K on Sn's site next to Y on Sn's site in alpha-SnO (space group P4/nmm) (charge 0, atom: K with 4 O at 2.61 to 2.66 Å, part of the defect) was studied in PBEsol ΔSCF on r2SCAN geometries (remark: such values missed their lab check, which had only other elements), where its core-level K 2p binding-energy shift (relative to K on Sn's site at charge -1) equals 0.21 eV.